{"compound": "HgLi₄S₃", "space_group": "No. 123", "method": "TASK", "calculated excess of the least direct gap over the band gap in TASK [eV]": 0.29}
{"compound": "Ga₄MnPd", "space_group": "No. 139", "method": "r²SCAN", "net magnetic moment [μB per atom]": 0.0}
{"compound": "MnO₆Ra₂Re", "space_group": "No. 164", "method": "r²SCAN", "calculated least direct gap [eV]": 0.50}
{"compound": "AgMg₃", "space_group": "No. 194", "method": "r²SCAN", "volume [Å³ per atom]": 21}